{"compound": "Ru3Pt2Ni", "space_group": "Cm", "system": "(010) surface, 4.1 Å film", "method": "r²SCAN", "remark": "doubtful", "surface energy [J/m^2]": 2.54}
{"compound": "orthorhombic K3H2F", "space_group": "Immm", "system": "(100) surface plane, 3.9 Å film", "method": "GGA-PBEsol", "surface energy [J/m^2]": 0.23}
{"compound": "bcc tantalum", "system": "(001) surface plane, 11.5 Å film", "observed": "Ta (Im-3m): mean surface energy = 2.5 J/m² (solid-vapor, at the melting point)", "method": "WC", "remark": "doubtful: it includes the strain energy of another functional's geometry", "surface energy [J/m^2]": 2.77}
{"compound": "trigonal Fe7Co2", "space_group": "P-3m1", "system": "(10-10) surface plane, 13.7 Å film", "method": "PET-OMat-S (machine-learned potential)", "surface energy [J/m^2]": 2.68}
{"compound": "tetragonal LaSc2Al3", "space_group": "P4/mmm", "system": "(110) surface plane, 7.3 Å film", "method": "r²SCAN", "surface energy [J/m^2]": 1.21}
{"compound": "Mo4Cr3", "space_group": "I4/mmm", "system": "(100) surface, 6.0 Å film", "method": "HSE", "remark": "doubtful: it includes the strain energy of another functional's geometry", "surface energy [J/m^2]": 3.51}
{"compound": "orthorhombic K2Li2SnTe4", "space_group": "Fmm2", "system": "(110) surface plane, 4.3 Å film", "method": "MACE-MPA-0+D3(BJ) (machine-learned potential)", "surface energy [J/m^2]": 0.36}
{"compound": "Ruddlesden–Popper NaPrTiO4", "system": "(100) surface plane, 3.7 Å film", "method": "r²SCAN", "surface energy [J/m^2]": 0.75}
{"compound": "monoclinic Tl2Se5", "space_group": "C2/m", "system": "(010) surface plane, 12.3 Å film", "method": "WC", "remark": "doubtful: it includes the strain energy of another functional's geometry", "surface energy [J/m^2]": 0.19}
{"compound": "YWN3", "space_group": "Cmcm", "system": "(001) surface, 9.0 Å film", "method": "r²SCAN+rVV10+SOC", "remark": "doubtful: it includes the strain energy of another functional's geometry", "surface energy [J/m^2]": 1.52}
{"compound": "trigonal MgCd2S2Te", "space_group": "P3m1", "system": "(11-20) surface plane, 10.6 Å film", "method": "r²SCAN+D4+SOC", "remark": "doubtful: it includes the strain energy of another functional's geometry", "surface energy [J/m^2]": 0.41}
{"compound": "rhombohedral ordered AlAs0.6Sb0.4", "space_group": "R3m", "system": "(11-20) surface plane, 6.2 Å film", "method": "GGA-PBEsol", "surface energy [J/m^2]": 0.71}
{"compound": "NaAuO2", "space_group": "Cmcm", "system": "(100) surface, 3.6 Å film", "method": "HISS", "remark": "doubtful: it includes the strain energy of another functional's geometry", "surface energy [J/m^2]": 0.16}
{"compound": "tetragonal SrScHfPt2", "space_group": "I-4m2", "system": "(100) surface plane, 4.5 Å film", "method": "GGA-PBEsol", "surface energy [J/m^2]": 1.28}
{"compound": "orthorhombic Ba5P4", "space_group": "Cmce", "system": "(001) surface plane, 8.3 Å film", "method": "PET-OMat-S (machine-learned potential)", "surface energy [J/m^2]": 0.33}
{"compound": "ScNiSn", "space_group": "F-43m", "system": "(110) surface, 10.8 Å film", "method": "r²SCAN", "surface energy [J/m^2]": 1.37}
{"compound": "cubic LiTaCoGa", "space_group": "F-43m", "system": "(110) surface plane, 10.3 Å film", "method": "GGA-PBEsol", "surface energy [J/m^2]": 2.28}
{"compound": "cubic CuAuSn", "space_group": "F-43m", "system": "(110) surface plane, 4.3 Å film", "method": "TM", "remark": "doubtful: it includes the strain energy of another functional's geometry", "surface energy [J/m^2]": 1.09}
{"compound": "orthorhombic Mg2ZnSSe2", "space_group": "Cmc21", "system": "(100) surface plane, 18.5 Å film", "method": "GGA-PBEsol", "surface energy [J/m^2]": 0.50}
{"compound": "hexagonal Zr2N2Te", "space_group": "P63/mmc", "system": "(11-20) surface plane, 5.5 Å film", "method": "HISS", "remark": "doubtful: it includes the strain energy of another functional's geometry", "surface energy [J/m^2]": 1.08}
{"compound": "Y4IrAg3", "space_group": "P4/mmm", "system": "(110) surface, 9.9 Å film", "method": "HSE", "remark": "doubtful: it includes the strain energy of another functional's geometry", "surface energy [J/m^2]": 1.00}
{"compound": "orthorhombic Cs2Pt2NiSe4", "space_group": "Fmmm", "system": "(110) surface plane, 11.3 Å film", "method": "r²SCAN+rVV10", "surface energy [J/m^2]": 0.96}
{"compound": "orthorhombic MnFe4Ni", "space_group": "Amm2", "system": "(010) surface plane, 5.7 Å film", "method": "LDA", "remark": "doubtful: it includes the strain energy of another functional's geometry", "surface energy [J/m^2]": 3.24}
{"compound": "orthorhombic MgZn6Ga2", "space_group": "Immm", "system": "(010) surface plane, 7.4 Å film", "method": "r²SCAN+D3(BJ)", "surface energy [J/m^2]": 1.05}
{"compound": "orthorhombic TeSe", "space_group": "P212121", "system": "(001) surface plane, 5.6 Å film", "method": "GGA-PBEsol", "surface energy [J/m^2]": 0.14}
{"compound": "tetragonal Ta2Ru3IrAl2", "space_group": "P4mm", "system": "(110) surface plane, 8.7 Å film", "method": "PET-OMAD-S (machine-learned potential)", "surface energy [J/m^2]": 2.28}
{"compound": "Hg3STe2", "space_group": "Imm2", "system": "(100) surface, 4.5 Å film", "method": "HSE", "remark": "doubtful: it includes the strain energy of another functional's geometry", "surface energy [J/m^2]": 0.08}
{"compound": "monoclinic Fe4Pd3Ni", "space_group": "C2/m", "system": "(010) surface plane, 4.1 Å film", "method": "GGA-PBEsol", "surface energy [J/m^2]": 2.24}
{"compound": "CaAuAl", "space_group": "P4/nmm", "system": "(100) surface, 10.7 Å film", "method": "PET-OMAD-S (machine-learned potential)", "surface energy [J/m^2]": 0.95}
{"compound": "trigonal PdNi2", "space_group": "P-3m1", "system": "(10-10) surface plane, 9.0 Å film", "method": "GGA-PBEsol", "surface energy [J/m^2]": 2.00}
{"compound": "HfTaNb", "space_group": "P3m1", "system": "(11-20) surface, 11.7 Å film", "method": "GGA-PBEsol", "surface energy [J/m^2]": 2.23}
{"compound": "orthorhombic Mg2Pt3Al", "space_group": "Cmmm", "system": "(010) surface plane, 18.5 Å film", "method": "GGA-PBEsol", "surface energy [J/m^2]": 1.79}